{"compound": "tetragonal PbPt₅Ge", "space_group": "P4/nmm", "method": "DFT (r2SCAN)", "formation energy [eV/atom]": -0.20}
{"compound": "hexagonal ScCsCl₃", "space_group": "P6₃/mmc", "method": "DFT (PBEsol)", "formation energy [eV/atom]": -2.08}
{"compound": "orthorhombic HfSi", "space_group": "Cmcm", "method": "DFT (r2SCAN)", "formation energy [eV/atom]": -0.85, "experiment": "HfSi (Pnma): formation enthalpy -142.26 kJ/mol, or -0.73719 eV/atom"}
{"compound": "trigonal NOF₃", "space_group": "P3̄m1", "method": "r2SCAN+D4", "formation energy [eV/atom]": -0.57}